First-principles data

Fr2LiPS4 [#70] was studied in r2SCAN+rVV10 shifted to the HSE06 gap, where its refractive index na at 589 nm equals 2.01, its RI at 589 nm (along b) equals 1.98 and its refractive index for 589 nm light polarised parallel to the c-axis equals 1.98.